| Crystal | Theory | Minimum adsorbate–surface Al–Ru distance [Å] |
|---|---|---|
| aluminum adatom on the (10-11) surface of ruthenium | rev-vdW-DF2 | 2.50 |